ScNiAl<sub>4</sub> (No. 63) was studied in r²SCAN, where its shear modulus equals 65 GPa and its Young's modulus equals 161 GPa.

Within r²SCAN, Ba(OH)2 (Pnma) is found to have a shear modulus of 16 GPa and a Young's modulus of 40 GPa.

Within r²SCAN, BaNiTiSeS<sub>2</sub> (No. 63) (spin-restricted) is found to have a shear modulus of 28.7 GPa and a Young's modulus of 75.6 GPa.

Within PBE, Ni<sub>3</sub>SeS (No. 146) is found to have a shear modulus of 51 GPa and a Young's modulus of 132 GPa.

TiV<sub>2</sub>C<sub>3</sub> (No. 194) was studied in r²SCAN, where its shear modulus equals 217 GPa and its Young's modulus equals 523 GPa.

Within r2SCAN+rVV10, RbSc2NTe2 (P4/mmm) is found to have a shear modulus of 33.2 GPa and a Young's modulus of 80 GPa.

Rb<sub>2</sub>Au<sub>6</sub>Pb (No. 164) was studied in r²SCAN, where its shear modulus equals 13 GPa and its Young's modulus equals 36 GPa.

Within r²SCAN, Mo2ZnN (P63/mmc) is found to have a shear modulus of 47 GPa and a Young's modulus of 131 GPa.

ScCuAl (No. 63) was studied in r²SCAN, where its shear modulus equals 67 GPa and its Young's modulus equals 167 GPa.

RuPdPt<sub>7</sub>Pb (No. 139) was studied in r²SCAN, where its shear modulus equals 64 GPa and its Young's modulus equals 175 GPa.

AgSiAs (No. 160) was studied in r2SCAN+rVV10, where its shear modulus equals 26 GPa and its Young's modulus equals 69 GPa.

ZrIr<sub>3</sub>B (No. 221) was studied in r²SCAN, where its shear modulus equals 105 GPa and its Young's modulus equals 280 GPa.

Within r2SCAN+rVV10, CsCuThTe<sub>3</sub> (No. 63) is found to have a shear modulus of 15 GPa and a Young's modulus of 37 GPa.

IrAu4Zn5 (P2/m) was studied in r²SCAN, where its shear modulus equals 22 GPa and its Young's modulus equals 64 GPa.

NiB (No. 62) was studied in PBE, where its shear modulus equals 111 GPa and its Young's modulus equals 290 GPa.

Co2CeSi2 (I4/mmm) was studied in r²SCAN, where its shear modulus equals 76 GPa and its Young's modulus equals 190 GPa.

Within r²SCAN, Ru<sub>2</sub>CrGe (No. 225) is found to have a shear modulus of 148 GPa and a Young's modulus of 372 GPa.

WNi<sub>6</sub>Al (No. 123) was studied in r²SCAN, where its shear modulus equals 104 GPa and its Young's modulus equals 270 GPa.

ordered ThSe<sub>1.5</sub>S<sub>0.5</sub> (No. 189) was studied in r2SCAN+rVV10, where its shear modulus equals 43 GPa and its Young's modulus equals 113 GPa.

PtCuGa (Pnma) was studied in r²SCAN, where its shear modulus equals 31.7 GPa and its Young's modulus equals 90 GPa.

LiPtZn2 (Fm-3m) was studied in r²SCAN, where its shear modulus equals 32 GPa and its Young's modulus equals 89 GPa.

Within r2SCAN+U, Rb2KVF6 (P21/c) is found to have a shear modulus of 14 GPa and a Young's modulus of 37 GPa.

Within r²SCAN, NbFe<sub>2</sub>P<sub>2</sub> (No. 62) is found to have a shear modulus of 115 GPa and a Young's modulus of 294 GPa.

NpNi (No. 227) was studied in r²SCAN, where its shear modulus equals 112.5 GPa and its Young's modulus equals 267 GPa.

Sc<sub>2</sub>Co<sub>2</sub>Sn (No. 127) was studied in r²SCAN, where its shear modulus equals 50 GPa and its Young's modulus equals 129 GPa.

Within r2SCAN+rVV10, CaTm<sub>2</sub>O<sub>4</sub> (No. 227) is found to have a shear modulus of 51 GPa and a Young's modulus of 136 GPa.

Hg5O3Br (P-1) was studied in r2SCAN+rVV10, where its shear modulus equals 11 GPa and its Young's modulus equals 29 GPa.

Within r2SCAN+rVV10, B1 RbBr is found to have a shear modulus of 7 GPa and a Young's modulus of 19 GPa. Experiment gives it a shear modulus of 6.5 GPa (298 K, Hill average of single-crystal elastic constants, ultrasonic) and a Young's modulus of 17 GPa (polycrystal, 298 K).

Rb<sub>3</sub>VSe<sub>4</sub> (No. 62) was studied in r2SCAN+rVV10, where its shear modulus equals 8 GPa and its Young's modulus equals 22 GPa.

Within r2SCAN+rVV10, Sn<sub>16</sub>ICl<sub>8</sub>F<sub>55</sub> (No. 99) is found to have a shear modulus of 20 GPa and a Young's modulus of 48 GPa.

Within r2SCAN+rVV10, Sr<sub>3</sub>Zn<sub>2</sub>Sn<sub>2</sub>N<sub>6</sub> (No. 166) is found to have a shear modulus of 81 GPa and a Young's modulus of 204 GPa.

LuZrNS (No. 160) was studied in PBE, where its shear modulus equals 106 GPa and its Young's modulus equals 258 GPa.